Formula; Symmetry; Case; Theory; Remark; E_form [eV/atom]
NaMnSiO4; Pnma; -; PBE+U; -; -2.56
AlBP2; -; sheet; PBEsol; -; 0.24
lithium vanadium selenide (Li2VSe2); P-4m2; -; PBEsol; doubtful: it includes the strain energy of another functional's geometry; -0.76
TiHf2S4Se2; -; freestanding sheet; r2SCAN; doubtful: it includes the strain energy of another functional's geometry; -1.62
ThCr2Si2-type Co2TlS2; -; -; PBE; -; -0.35
hafnium titanium niobium nitride (HfTiNb2N4); Pmm2; -; PBEsol; -; -1.61
InGa3As3Sb; Amm2; -; SevenNet-0 (machine-learned potential); -; -0.26
Pt-Al compound Pt3Al4; C2/m; -; PBE; doubtful: it includes the strain energy of another functional's geometry; -0.74